At the r2SCAN level, Ti6NbMn2 (C2/m) shows a minimum Ti–Mn interatomic distance of 2.53 Å and a minimum Nb–Mn interatomic distance of 2.66 Å.
At the r2SCAN level, La2Ni3RuAs4 (P-4m2) shows a ruthenium 4d band centre (filled states only, Fermi level at zero) of -2.40 eV, an As 4s electron count per atom (filled states) of 1.5, an arsenic 4s band centre (filled states only, Fermi level at zero) of -11.77 eV, an As 4p electron count per atom (filled states) of 3.6 and an arsenic 4p band centre (filled states only, Fermi level at zero) of -4.21 eV.
At the r2SCAN level, Sr2Pd4Sn3Si (P-4m2) shows an average volume per atom of 22.2 Å3/atom.
At the r2SCAN level, SrPt2GaSn (P21/m) shows a density of states at the Fermi level of 0.55 per eV per atom.
According to r2SCAN, La3Cu3Al8 (Immm, #71) (remark: metallic, and in good metals electrons carry most of the heat) has a K/G of 1.68, a compressional wave velocity of 5.30 km/s, a transverse sound velocity of 3.06 km/s, a mean sound velocity v_m of 3.39 km/s, a Debye temperature θ_D of 373 K and a minimum lattice thermal conductivity κ_min of 0.86 W m-1 K-1.
At the r2SCAN level, Sc5Ir6Zn (Immm, #71) shows a calculated band gap with SOC of 0.00 eV.
According to r2SCAN, Y6Pt5Cu (Immm, #71) has a ρλ figure of merit along the worst transport axis of 14.1 ×10⁻¹⁶ Ω m².
At the r2SCAN level, La2Pd2Si (C2/c) shows a ΔH_f of -0.87 eV/atom.
At the r²SCAN+rVV10 level, SrCd2Br6·8H2O (P21212, #18) shows a V_zz(Sr) of 3.24 ×10²¹ V/m², an EFG asymmetry (Sr) of 0.43, an unsigned quadrupole coupling constant (QCC) of Sr of 23.9 MHz, a highest-frequency Sr NQR line of 3.92 MHz, a V_zz(Cd) of -2.10 ×10²¹ V/m² and an EFG asymmetry (Cd) of 0.41.
At the r2SCAN level, Ca2AuGeSi2 (Fmmm, #69) shows an unscreened plasma energy of the conduction electrons of 2.07 eV, a smallest principal value of unscreened ħω_p of 1.68 eV, a lowest plasmon frequency of 13.49 eV, a solar absorptance of an opaque sample of 56 %, a luminous transmittance T_lum for a 10 nm thin film of 22 % and a width of the energy range where the principal components of Re ε differ in sign of 0.00 eV.
According to r²SCAN+rVV10, C10H16Cl2Si2 (P21/c, #14) has an average electron effective mass of 15.00 m₀.
At the r2SCAN level, Tm2Cu2In (P4/mbm, #127) shows a density of states at the Fermi level of 0.74 per eV per atom.